Relaxed structures from a DFT study of P on Mo's site in free-standing monolayer 2H-MoS2

They can include metastable forms and reference structures, such as a clean host or a free molecule. Learned potentials proposed many of the starting structures, and made any amorphous part.

A slab (Mo35PS72, charge +2, net moment 1 μB), relaxed in r2SCAN+rVV10:
108
Lattice="19.0338 0 0 -9.5169 16.4837 0 0 0 19" pbc="T T F"
S -7.735 15.455 7.747
S -6.271 12.739 7.846
S -4.66 15.55 7.85
S 6.358 1.85 7.938
S 3.159 1.874 7.938
S -4.739 10.041 7.943
S 11.095 10.053 7.934
S -3.129 12.795 7.921
S 9.468 12.821 7.927
S -1.549 15.566 7.941
S 9.528 1.838 7.965
S 12.69 1.836 8.005
S -1.589 4.529 8.037
S 1.565 4.592 8.008
S 4.753 4.599 7.969
S 7.929 4.587 7.963
S 11.101 4.58 7.975
S 14.272 4.574 8.005
S -3.166 7.302 7.986
S -0.001 7.306 8.005
S 3.168 7.324 7.989
S 6.336 7.33 7.97
S 9.509 7.323 7.963
S 12.69 7.313 7.965
S -1.567 10.051 7.966
S 1.594 10.066 7.985
S 4.756 10.076 7.988
S 7.911 10.068 7.965
S 0.027 12.814 7.967
S 3.185 12.83 8.004
S 6.313 12.829 8.004
S 1.607 15.573 7.985
S 4.791 15.596 8.035
S 15.849 1.837 8.053
S 0.066 1.685 8.218
S 8.057 15.577 8.212
Mo -7.85 13.688 9.346
Mo -4.743 13.727 9.436
Mo -6.259 16.453 9.366
Mo 9.52 0.004 9.523
Mo 7.932 2.749 9.512
Mo 4.766 2.75 9.503
Mo 11.092 2.755 9.541
Mo 6.344 5.5 9.527
Mo 9.512 5.498 9.525
Mo 12.676 5.5 9.541
Mo -1.59 8.236 9.543
Mo 4.76 8.241 9.54
Mo 7.925 8.241 9.525
Mo 11.104 8.241 9.511
Mo 14.273 8.235 9.524
Mo -3.163 10.979 9.5
Mo 0.003 10.986 9.531
Mo 3.171 10.987 9.55
Mo 6.344 10.987 9.548
Mo 9.52 10.988 9.494
Mo 12.694 10.977 9.476
Mo -1.575 13.733 9.5
Mo 1.587 13.741 9.543
Mo -3.155 16.482 9.476
Mo 12.682 0.006 9.567
Mo 15.819 0.045 9.65
Mo 1.614 2.809 9.594
Mo 14.246 2.763 9.586
Mo 17.39 2.751 9.649
Mo -0.01 5.485 9.581
Mo 3.173 5.496 9.551
Mo 15.854 5.493 9.566
Mo 1.588 8.241 9.551
Mo 7.877 13.678 9.589
Mo 4.757 13.75 9.579
P 18.493 0.303 9.893
S -8.081 15.658 10.681
S 3.205 1.764 11.031
S -3.186 12.827 11.034
S 9.588 12.839 11.016
S -6.339 12.852 10.995
S -4.773 15.547 10.999
S 6.346 1.819 11.053
S 9.499 1.834 11.085
S 12.645 1.843 11.123
S 1.601 4.621 11.147
S 4.773 4.565 11.086
S 7.928 4.576 11.078
S 11.084 4.59 11.095
S 14.244 4.61 11.122
S -3.186 7.341 11.103
S -0.006 7.34 11.113
S 3.181 7.33 11.104
S 6.35 7.324 11.092
S 9.518 7.332 11.076
S 12.678 7.34 11.085
S -4.763 10.085 11.056
S -1.595 10.081 11.083
S 1.579 10.076 11.103
S 4.759 10.064 11.103
S 7.954 10.071 11.081
S 11.11 10.082 11.051
S -0.013 12.823 11.083
S 3.154 12.816 11.113
S 6.309 12.784 11.144
S -1.598 15.564 11.058
S 1.562 15.571 11.103
S 15.784 1.875 11.205
S -1.613 4.607 11.16
S 4.712 15.575 11.161
S 0.021 1.909 11.253
S 7.86 15.501 11.253

A slab (Mo35PS72, charge +2, net moment 1 μB), relaxed in r2SCAN+rVV10:
108
Lattice="19.0338 0 0 -9.5169 16.4837 0 0 0 19" pbc="T T F"
S 6.354 1.836 7.942
S 9.519 1.834 7.939
S 12.678 1.834 7.941
S -1.592 4.618 7.924
S 1.591 4.626 7.921
S 4.767 4.585 7.942
S 7.934 4.581 7.942
S 11.101 4.582 7.942
S 14.268 4.585 7.943
S -3.176 7.335 7.941
S 0.001 7.338 7.945
S 3.177 7.335 7.941
S 6.347 7.327 7.939
S 9.518 7.324 7.942
S 12.687 7.325 7.939
S -4.753 10.066 7.941
S -1.585 10.075 7.94
S 1.585 10.076 7.94
S 4.755 10.068 7.942
S 7.927 10.063 7.941
S 11.104 10.065 7.943
S -6.314 12.797 7.925
S -3.162 12.816 7.945
S 0.001 12.819 7.94
S 3.162 12.815 7.945
S 6.316 12.799 7.927
S -4.715 15.55 7.921
S -1.576 15.568 7.942
S 1.579 15.568 7.942
S 4.726 15.554 7.928
S 0.008 1.82 8.027
S 3.172 1.832 7.957
S 15.857 1.841 7.953
S 9.523 12.813 7.953
S -7.937 15.581 8.027
S 7.945 15.576 8.025
P 0.009 0.005 9.511
Mo 6.356 -0.001 9.5
Mo 9.517 0.004 9.5
Mo 12.679 -0.001 9.501
Mo 7.938 2.748 9.5
Mo 11.099 2.749 9.5
Mo -1.62 2.83 9.501
Mo 1.611 2.846 9.5
Mo 4.765 2.751 9.5
Mo 14.263 2.75 9.5
Mo -3.175 5.508 9.5
Mo 0.001 5.501 9.5
Mo 3.177 5.506 9.5
Mo 6.349 5.501 9.499
Mo 9.517 5.495 9.5
Mo 12.686 5.5 9.5
Mo -1.589 8.249 9.5
Mo 4.762 8.241 9.5
Mo 7.93 8.238 9.5
Mo 11.106 8.237 9.5
Mo 14.272 8.24 9.5
Mo 1.59 8.251 9.5
Mo -6.335 10.981 9.5
Mo -3.168 10.984 9.5
Mo -0.001 10.989 9.5
Mo 3.169 10.984 9.501
Mo 6.339 10.981 9.501
Mo 9.513 10.978 9.5
Mo -7.876 13.666 9.501
Mo -4.752 13.734 9.5
Mo -1.577 13.736 9.5
Mo 1.58 13.736 9.501
Mo 4.751 13.732 9.501
Mo 7.88 13.677 9.5
Mo -6.248 16.457 9.5
Mo 6.267 16.47 9.501
S 0.007 1.821 10.978
S 3.172 1.832 11.042
S 15.857 1.841 11.048
S 9.523 12.812 11.048
S -7.936 15.58 10.978
S 7.945 15.577 10.98
S 6.354 1.837 11.057
S 9.518 1.834 11.061
S 12.678 1.834 11.06
S -1.592 4.618 11.076
S 1.592 4.626 11.079
S 4.767 4.585 11.057
S 7.933 4.581 11.057
S 11.101 4.582 11.058
S 14.268 4.585 11.057
S -3.177 7.335 11.059
S 0 7.338 11.055
S 3.177 7.335 11.058
S 6.347 7.326 11.06
S 9.518 7.323 11.057
S 12.687 7.325 11.061
S -4.753 10.066 11.059
S -1.585 10.074 11.06
S 1.584 10.076 11.061
S 4.755 10.067 11.059
S 7.927 10.063 11.059
S 11.104 10.064 11.057
S -6.313 12.796 11.076
S -3.162 12.816 11.055
S 0.001 12.818 11.061
S 3.162 12.815 11.057
S 6.316 12.799 11.074
S -4.715 15.55 11.079
S -1.576 15.568 11.059
S 1.579 15.569 11.059
S 4.726 15.554 11.074

A slab (Mo35PS72, net moment 1 μB), relaxed in r2SCAN+rVV10:
108
Lattice="19.0338 0 0 -9.5169 16.4837 0 0 0 19" pbc="T T F"
S -7.774 15.461 7.771
S -6.272 12.753 7.886
S -3.132 12.798 7.944
S 9.465 12.82 7.942
S -4.695 15.562 7.898
S 6.354 1.847 7.967
S 9.523 1.836 7.984
S 12.69 1.834 8.015
S 3.171 1.88 7.973
S -1.577 4.536 8.039
S 1.576 4.584 8.028
S 4.752 4.599 7.995
S 7.928 4.588 7.983
S 11.103 4.581 7.992
S 14.276 4.574 8.016
S -3.163 7.304 8.001
S 0 7.306 8.016
S 3.167 7.328 8.001
S 6.338 7.33 7.989
S 9.511 7.327 7.981
S 12.692 7.319 7.984
S -4.739 10.046 7.965
S -1.571 10.054 7.983
S 1.59 10.065 7.997
S 4.748 10.071 7.995
S 7.912 10.073 7.979
S 11.104 10.063 7.957
S 0.018 12.811 7.981
S 3.174 12.825 8.009
S 6.306 12.821 8.003
S -1.556 15.564 7.96
S 1.598 15.569 7.996
S 4.771 15.583 8.032
S 15.854 1.834 8.056
S 0.08 1.669 8.229
S 8.012 15.58 8.201
Mo 3.232 0.012 9.426
Mo -7.871 13.717 9.362
Mo 9.518 -0.001 9.537
Mo 4.768 2.753 9.534
Mo 7.933 2.752 9.532
Mo 6.345 5.501 9.545
Mo 9.513 5.5 9.541
Mo -4.755 8.236 9.541
Mo 7.928 8.247 9.538
Mo 11.103 8.246 9.529
Mo -6.331 10.98 9.502
Mo -3.162 10.981 9.521
Mo 0.002 10.984 9.544
Mo 9.522 10.991 9.508
Mo -4.736 13.725 9.465
Mo -1.575 13.732 9.519
Mo -3.151 16.475 9.5
Mo 12.677 0.001 9.573
Mo 15.798 0.026 9.641
Mo 1.634 2.788 9.612
Mo 11.093 2.753 9.553
Mo 14.251 2.759 9.59
Mo 17.409 2.758 9.641
Mo -0.004 5.488 9.59
Mo 3.171 5.512 9.567
Mo 12.682 5.501 9.553
Mo 15.862 5.49 9.575
Mo -1.586 8.237 9.556
Mo 1.587 8.242 9.562
Mo 4.756 8.243 9.552
Mo 3.167 10.986 9.557
Mo 6.328 10.985 9.552
Mo 1.581 13.736 9.552
Mo 4.746 13.741 9.58
Mo 7.873 13.67 9.588
P 18.503 0.275 9.841
S -8.091 15.691 10.69
S 9.583 12.847 11.026
S -6.35 12.861 11.013
S -4.766 15.553 11.021
S 3.218 1.778 11.081
S 6.353 1.815 11.074
S 9.502 1.831 11.096
S 12.653 1.839 11.128
S 4.768 4.578 11.103
S 7.93 4.579 11.095
S 11.089 4.589 11.105
S 14.253 4.602 11.128
S -3.179 7.335 11.113
S -0.003 7.338 11.124
S 3.178 7.339 11.119
S 6.35 7.33 11.102
S 9.517 7.336 11.091
S 12.681 7.341 11.097
S -4.758 10.084 11.078
S -1.592 10.08 11.098
S 1.58 10.075 11.112
S 4.753 10.065 11.111
S 7.947 10.082 11.087
S 11.11 10.088 11.069
S -3.179 12.825 11.059
S -0.013 12.819 11.096
S 3.15 12.814 11.118
S 6.303 12.78 11.146
S -1.594 15.561 11.079
S 1.562 15.566 11.111
S 0.024 1.889 11.229
S 15.803 1.865 11.193
S -1.602 4.601 11.163
S 1.606 4.618 11.157
S 7.851 15.5 11.228
S 4.705 15.563 11.162

A slab (Mo35PS72, net moment 1 μB), relaxed in r2SCAN+rVV10:
108
Lattice="19.0338 0 0 -9.5169 16.4837 0 0 0 19" pbc="T T F"
S 6.351 1.828 7.945
S 9.518 1.83 7.944
S 12.684 1.828 7.945
S -1.59 4.624 7.927
S 1.59 4.626 7.925
S 4.76 4.582 7.946
S 7.931 4.577 7.945
S 11.103 4.577 7.945
S 14.274 4.583 7.947
S -3.174 7.339 7.942
S 0.001 7.343 7.945
S 3.176 7.338 7.942
S 6.346 7.324 7.944
S 9.518 7.321 7.944
S 12.69 7.324 7.944
S -4.751 10.068 7.941
S -1.583 10.076 7.942
S 1.586 10.077 7.942
S 4.754 10.069 7.941
S 7.925 10.063 7.946
S 11.11 10.063 7.947
S -6.327 12.801 7.935
S -3.162 12.812 7.945
S 0.002 12.817 7.941
S 3.166 12.814 7.945
S 6.331 12.804 7.936
S 9.519 12.795 7.941
S -4.721 15.546 7.928
S 4.727 15.549 7.931
S -1.576 15.563 7.943
S 1.579 15.563 7.943
S 0 1.83 8.033
S 3.169 1.832 7.959
S 15.862 1.836 7.957
S -7.944 15.584 8.033
S 7.955 15.59 8.037
Mo 4.765 2.747 9.5
Mo 7.933 2.744 9.5
Mo 11.101 2.745 9.501
Mo 14.269 2.747 9.501
Mo -1.619 2.834 9.501
Mo 1.613 2.839 9.5
Mo -3.171 5.516 9.501
Mo 0.001 5.513 9.5
Mo 3.172 5.514 9.5
Mo 6.346 5.495 9.5
Mo 9.517 5.492 9.5
Mo 12.689 5.495 9.501
Mo -4.757 8.243 9.5
Mo 4.76 8.243 9.5
Mo 7.931 8.235 9.5
Mo 11.105 8.235 9.5
Mo -1.588 8.252 9.5
Mo 1.59 8.252 9.5
Mo -6.327 10.979 9.5
Mo -3.167 10.983 9.5
Mo 0.002 10.989 9.5
Mo 3.17 10.984 9.5
Mo 6.331 10.981 9.501
Mo 9.517 10.974 9.501
Mo -4.746 13.728 9.5
Mo -1.578 13.732 9.5
Mo 1.581 13.732 9.501
Mo 4.75 13.729 9.501
Mo 7.923 13.672 9.501
Mo 11.115 13.666 9.501
P 9.52 16.445 9.502
Mo -6.266 16.456 9.5
Mo -3.158 16.473 9.5
Mo 0.001 16.481 9.5
Mo 3.16 16.474 9.501
Mo 6.275 16.464 9.501
S 0.001 1.83 10.968
S 3.169 1.833 11.04
S 15.862 1.837 11.045
S -7.943 15.584 10.969
S 7.955 15.589 10.966
S 6.35 1.828 11.055
S 9.518 1.83 11.057
S 12.684 1.828 11.056
S -1.589 4.624 11.075
S 1.59 4.625 11.075
S 4.76 4.582 11.054
S 7.931 4.577 11.055
S 11.103 4.577 11.056
S 14.274 4.583 11.054
S -3.174 7.339 11.059
S 0.001 7.343 11.055
S 3.176 7.338 11.058
S 6.346 7.324 11.057
S 9.518 7.321 11.057
S 12.69 7.324 11.057
S -4.751 10.068 11.06
S -1.583 10.076 11.059
S 1.586 10.076 11.059
S 4.754 10.069 11.06
S 7.925 10.063 11.055
S 11.11 10.063 11.054
S -6.327 12.801 11.066
S -3.162 12.813 11.056
S 0.002 12.817 11.059
S 3.166 12.813 11.056
S 6.331 12.804 11.065
S 9.519 12.795 11.06
S -4.721 15.546 11.072
S 4.727 15.549 11.071
S -1.576 15.562 11.058
S 1.579 15.562 11.058

A slab (Mo35PS72, charge +1, net moment 2 μB), relaxed in r2SCAN+rVV10:
108
Lattice="19.0338 0 0 -9.5169 16.4837 0 0 0 19" pbc="T T F"
S -7.753 15.466 7.759
S 6.358 1.844 7.947
S 3.158 1.88 7.943
S 11.099 10.055 7.947
S -6.281 12.752 7.868
S -3.13 12.796 7.932
S 9.468 12.809 7.942
S -4.667 15.548 7.868
S 9.525 1.836 7.973
S 12.689 1.836 8.009
S -1.59 4.54 8.034
S 1.566 4.593 8.01
S 4.752 4.598 7.975
S 7.928 4.587 7.97
S 11.101 4.58 7.982
S 14.271 4.576 8.009
S -3.166 7.307 7.991
S -0.003 7.309 8.008
S 3.168 7.328 7.991
S 6.338 7.33 7.977
S 9.509 7.324 7.97
S 12.69 7.317 7.974
S -4.739 10.044 7.952
S -1.569 10.055 7.974
S 1.594 10.068 7.99
S 4.754 10.076 7.991
S 7.911 10.069 7.974
S 0.024 12.814 7.974
S 3.185 12.831 8.007
S 6.322 12.831 8.008
S -1.551 15.566 7.951
S 1.606 15.572 7.991
S 4.79 15.591 8.033
S 15.848 1.84 8.053
S 0.051 1.703 8.212
S 8.068 15.589 8.211
Mo -7.875 13.693 9.37
Mo -4.739 13.725 9.45
Mo -6.279 16.457 9.37
Mo 9.521 0.002 9.53
Mo 4.767 2.747 9.507
Mo 7.93 2.749 9.52
Mo 11.091 2.754 9.545
Mo 6.342 5.499 9.531
Mo 9.511 5.498 9.531
Mo 12.677 5.502 9.546
Mo -1.589 8.239 9.548
Mo 4.758 8.242 9.543
Mo 7.926 8.242 9.531
Mo 11.101 8.242 9.52
Mo 14.275 8.237 9.53
Mo -6.333 10.977 9.487
Mo -3.164 10.981 9.509
Mo 0.005 10.986 9.537
Mo 9.521 10.982 9.506
Mo -1.575 13.733 9.509
Mo 1.587 13.74 9.547
Mo -3.156 16.48 9.487
Mo 12.684 0.005 9.569
Mo 15.817 0.04 9.644
Mo 1.619 2.809 9.596
Mo 14.246 2.764 9.587
Mo 17.391 2.766 9.644
Mo -0.01 5.488 9.581
Mo 3.171 5.503 9.552
Mo 15.855 5.496 9.569
Mo 1.587 8.242 9.553
Mo 3.173 10.988 9.552
Mo 6.337 10.986 9.551
Mo 4.759 13.748 9.58
Mo 7.894 13.678 9.595
P 18.498 0.309 9.861
S -8.104 15.668 10.678
S 3.203 1.768 11.036
S -3.182 12.827 11.046
S 9.586 12.826 11.035
S -6.342 12.852 11.004
S -4.784 15.55 11.005
S 6.345 1.818 11.061
S 9.499 1.833 11.089
S 12.648 1.842 11.124
S 1.602 4.622 11.147
S 4.768 4.566 11.087
S 7.926 4.577 11.083
S 11.085 4.589 11.098
S 14.246 4.609 11.125
S -3.184 7.342 11.107
S -0.005 7.341 11.115
S 3.18 7.333 11.106
S 6.348 7.324 11.094
S 9.516 7.331 11.083
S 12.679 7.341 11.09
S -4.761 10.085 11.067
S -1.593 10.083 11.089
S 1.582 10.076 11.105
S 4.756 10.063 11.106
S 7.947 10.072 11.086
S 11.114 10.08 11.061
S -0.011 12.822 11.088
S 3.157 12.818 11.114
S 6.315 12.785 11.145
S -1.597 15.564 11.067
S 1.566 15.57 11.106
S 0.015 1.91 11.241
S 15.79 1.872 11.198
S -1.611 4.613 11.161
S 7.87 15.515 11.24
S 4.716 15.573 11.16

A slab (Mo35PS72, charge +1), relaxed in r2SCAN+rVV10:
108
Lattice="19.0338 0 0 -9.5169 16.4837 0 0 0 19" pbc="T T F"
S -7.757 15.45 7.755
S 11.102 10.062 7.939
S -6.253 12.739 7.86
S -3.129 12.796 7.93
S 9.458 12.843 7.922
S -4.695 15.565 7.881
S -1.554 15.566 7.946
S 9.524 1.839 7.973
S 12.689 1.835 8.009
S 3.173 1.875 7.971
S 6.353 1.854 7.955
S -1.575 4.519 8.042
S 1.575 4.581 8.022
S 4.753 4.601 7.986
S 7.928 4.59 7.972
S 11.102 4.581 7.981
S 14.275 4.571 8.009
S -3.162 7.297 7.992
S 0 7.3 8.01
S 3.166 7.323 7.996
S 6.337 7.33 7.978
S 9.511 7.327 7.968
S 12.692 7.316 7.972
S -4.738 10.041 7.954
S -1.569 10.048 7.973
S 1.589 10.061 7.989
S 4.747 10.07 7.989
S 7.912 10.074 7.963
S 0.02 12.81 7.971
S 3.169 12.824 8.002
S 6.286 12.816 7.992
S 1.599 15.571 7.987
S 4.771 15.591 8.033
S 15.855 1.831 8.053
S 0.104 1.64 8.232
S 7.991 15.564 8.199
Mo -7.832 13.726 9.323
Mo 3.254 0.008 9.432
Mo -4.736 13.724 9.449
Mo 9.517 0.002 9.526
Mo 4.77 2.759 9.529
Mo 7.934 2.753 9.521
Mo 11.093 2.755 9.544
Mo 6.346 5.503 9.537
Mo 9.514 5.502 9.53
Mo 12.679 5.501 9.544
Mo -1.588 8.232 9.549
Mo 4.757 8.241 9.545
Mo 7.927 8.249 9.526
Mo 11.103 8.248 9.516
Mo 14.277 8.232 9.531
Mo -6.337 10.979 9.488
Mo -3.162 10.978 9.508
Mo 0.001 10.983 9.536
Mo 6.334 10.985 9.544
Mo 9.523 10.999 9.486
Mo -1.576 13.733 9.507
Mo 1.579 13.738 9.545
Mo -3.15 16.478 9.485
Mo 12.672 0.003 9.568
Mo 15.8 0.036 9.648
Mo 17.404 2.733 9.645
Mo 1.622 2.79 9.609
Mo 14.251 2.758 9.587
Mo -0.002 5.482 9.587
Mo 3.173 5.505 9.564
Mo 15.861 5.484 9.568
Mo 1.586 8.238 9.556
Mo 3.165 10.984 9.551
Mo 4.74 13.742 9.576
Mo 7.837 13.677 9.574
P 18.507 0.269 9.885
S -8.047 15.673 10.715
S -3.181 12.825 11.045
S -6.348 12.864 10.998
S 9.578 12.87 10.987
S -4.747 15.548 11.014
S 3.22 1.778 11.074
S 6.356 1.817 11.064
S 9.501 1.833 11.088
S 12.648 1.841 11.124
S 4.774 4.58 11.1
S 7.932 4.58 11.086
S 11.087 4.591 11.097
S 14.249 4.604 11.122
S -3.181 7.332 11.106
S -0.005 7.335 11.119
S 3.18 7.337 11.113
S 6.354 7.332 11.095
S 9.518 7.339 11.079
S 12.678 7.342 11.088
S -4.762 10.083 11.063
S -1.594 10.077 11.089
S 1.577 10.073 11.107
S 4.755 10.063 11.103
S 7.957 10.085 11.074
S 11.103 10.094 11.054
S -0.016 12.82 11.087
S 3.144 12.813 11.114
S 6.29 12.775 11.141
S -1.594 15.562 11.066
S 1.557 15.568 11.106
S 0.029 1.888 11.245
S 15.795 1.87 11.202
S -1.604 4.591 11.157
S 1.604 4.617 11.157
S 7.836 15.48 11.239
S 4.698 15.566 11.161

A slab (Mo35PS72, charge +1, net moment 2 μB), relaxed in r2SCAN+rVV10:
108
Lattice="19.0338 0 0 -9.5169 16.4837 0 0 0 19" pbc="T T F"
S 6.355 1.833 7.944
S 9.518 1.834 7.942
S 12.681 1.833 7.945
S -1.59 4.619 7.927
S 1.592 4.619 7.927
S 4.765 4.587 7.944
S 7.934 4.58 7.944
S 11.102 4.58 7.944
S 14.271 4.587 7.945
S -3.174 7.336 7.942
S 0.001 7.339 7.945
S 3.176 7.336 7.942
S 6.347 7.325 7.942
S 9.518 7.324 7.944
S 12.689 7.325 7.942
S -4.751 10.066 7.942
S -1.583 10.075 7.941
S 1.585 10.075 7.941
S 4.752 10.066 7.942
S 7.928 10.065 7.944
S 11.108 10.065 7.944
S -6.31 12.796 7.926
S -3.16 12.814 7.945
S 0.001 12.818 7.941
S 3.162 12.814 7.945
S 6.313 12.796 7.927
S -4.72 15.552 7.926
S -1.575 15.566 7.941
S 1.577 15.566 7.942
S 4.722 15.552 7.927
S 0 1.819 8.027
S 3.18 1.836 7.954
S 15.856 1.836 7.956
S 9.518 12.814 7.955
S -7.94 15.574 8.026
S 7.944 15.575 8.028
Mo 9.518 0.001 9.5
P 19.031 0 9.502
Mo 7.937 2.748 9.5
Mo 11.1 2.748 9.501
Mo -1.614 2.828 9.5
Mo 1.616 2.827 9.499
Mo 4.77 2.753 9.5
Mo 14.267 2.753 9.501
Mo -3.173 5.51 9.501
Mo 0.001 5.507 9.5
Mo 3.175 5.511 9.5
Mo 6.349 5.498 9.5
Mo 9.518 5.495 9.501
Mo 12.687 5.498 9.501
Mo -4.759 8.241 9.501
Mo -1.588 8.249 9.5
Mo 1.59 8.249 9.5
Mo 4.76 8.241 9.5
Mo 7.93 8.238 9.5
Mo 11.106 8.238 9.501
Mo -6.331 10.98 9.5
Mo -3.166 10.983 9.5
Mo 0.001 10.989 9.5
Mo 3.168 10.983 9.5
Mo 6.333 10.979 9.5
Mo 9.518 10.978 9.5
Mo -7.874 13.672 9.499
Mo -4.747 13.73 9.5
Mo -1.577 13.735 9.5
Mo 1.58 13.735 9.5
Mo 4.749 13.73 9.5
Mo 7.877 13.671 9.5
Mo -6.26 16.469 9.499
Mo -3.156 16.478 9.5
Mo 3.158 16.478 9.501
Mo 6.261 16.469 9.5
S 0.001 1.818 10.972
S 3.18 1.836 11.044
S 15.856 1.836 11.045
S 9.518 12.814 11.044
S -7.941 15.574 10.972
S 7.944 15.575 10.972
S 6.355 1.832 11.056
S 9.518 1.833 11.059
S 12.681 1.833 11.057
S -1.59 4.619 11.074
S 1.592 4.618 11.073
S 4.765 4.586 11.056
S 7.934 4.58 11.057
S 11.102 4.58 11.057
S 14.271 4.586 11.057
S -3.174 7.336 11.059
S 0.001 7.339 11.056
S 3.176 7.336 11.059
S 6.347 7.326 11.059
S 9.518 7.324 11.057
S 12.689 7.326 11.059
S -4.751 10.066 11.059
S -1.583 10.075 11.06
S 1.585 10.075 11.059
S 4.752 10.066 11.059
S 7.928 10.066 11.056
S 11.108 10.066 11.056
S -6.311 12.797 11.073
S -3.16 12.815 11.055
S 0.001 12.818 11.059
S 3.162 12.814 11.056
S 6.313 12.796 11.073
S -4.721 15.552 11.073
S -1.575 15.566 11.059
S 1.577 15.566 11.059
S 4.722 15.552 11.074

A slab (Mo35PS72, charge +1, net moment 2 μB), relaxed in HSE06:
108
Lattice="18.902 0 0 -9.451 16.3696 0 0 0 19" pbc="T T F"
S -7.705 15.361 7.769
S 3.137 1.872 7.948
S -6.238 12.663 7.873
S -3.107 12.707 7.938
S -4.634 15.439 7.872
S 6.316 1.831 7.952
S 9.46 1.822 7.982
S 12.601 1.823 8.02
S -1.581 4.509 8.042
S 11.024 4.548 7.991
S 14.172 4.545 8.019
S 1.554 4.561 8.016
S 4.718 4.568 7.981
S 7.874 4.556 7.977
S -3.144 7.256 8
S -0.003 7.258 8.017
S 3.145 7.279 8
S 6.292 7.281 7.985
S 9.442 7.273 7.978
S 12.602 7.266 7.981
S -4.706 9.974 7.959
S -1.557 9.985 7.983
S 1.584 9.999 8
S 4.72 10.007 8.001
S 7.854 10 7.982
S 11.023 9.984 7.953
S 0.025 12.725 7.983
S 3.164 12.743 8.019
S 6.278 12.743 8.018
S 9.398 12.717 7.95
S -1.54 15.457 7.959
S 1.595 15.464 8.001
S 4.755 15.484 8.044
S 15.733 1.828 8.062
S 0.045 1.68 8.227
S 8.017 15.49 8.228
Mo -7.82 13.596 9.366
Mo -4.707 13.63 9.447
Mo -6.234 16.344 9.365
Mo 9.454 0.002 9.531
Mo 4.737 2.729 9.504
Mo 7.875 2.73 9.518
Mo 11.013 2.735 9.547
Mo 6.298 5.461 9.53
Mo 9.445 5.46 9.53
Mo 12.589 5.465 9.546
Mo -1.578 8.183 9.549
Mo 4.725 8.185 9.545
Mo 7.871 8.185 9.531
Mo 11.025 8.184 9.519
Mo 14.176 8.181 9.53
Mo -6.289 10.902 9.485
Mo -3.142 10.905 9.509
Mo 0.004 10.91 9.538
Mo 9.456 10.903 9.505
Mo -1.564 13.638 9.509
Mo -3.135 16.365 9.485
Mo 12.596 0.004 9.572
Mo 15.703 0.044 9.646
Mo 14.146 2.746 9.589
Mo 17.264 2.748 9.644
Mo 1.608 2.791 9.595
Mo -0.011 5.449 9.582
Mo 3.147 5.465 9.552
Mo 15.745 5.459 9.571
Mo 1.575 8.185 9.555
Mo 3.15 10.913 9.556
Mo 6.292 10.911 9.554
Mo 1.575 13.645 9.55
Mo 7.838 13.581 9.598
Mo 4.727 13.654 9.584
P 18.391 0.295 9.863
S -8.063 15.569 10.664
S 3.184 1.755 11.023
S -3.162 12.739 11.036
S 9.524 12.734 11.025
S -6.299 12.764 10.994
S -4.752 15.443 10.994
S 6.301 1.805 11.05
S 9.431 1.82 11.082
S 12.559 1.83 11.119
S 4.736 4.533 11.076
S 7.871 4.545 11.074
S 1.591 4.59 11.14
S 11.007 4.558 11.091
S 14.146 4.579 11.118
S -3.163 7.293 11.1
S -0.006 7.289 11.108
S 3.157 7.282 11.099
S 6.305 7.273 11.085
S 9.451 7.281 11.075
S 12.591 7.291 11.082
S -4.728 10.016 11.058
S -1.583 10.013 11.081
S 1.57 10.006 11.099
S 4.723 9.994 11.1
S 7.893 10.001 11.078
S 11.039 10.01 11.051
S -0.013 12.734 11.082
S 3.135 12.73 11.109
S 6.272 12.696 11.142
S -1.588 15.456 11.058
S 1.553 15.462 11.101
S 0.012 1.893 11.229
S 15.678 1.862 11.19
S -1.601 4.581 11.154
S 7.818 15.413 11.231
S 4.683 15.466 11.156
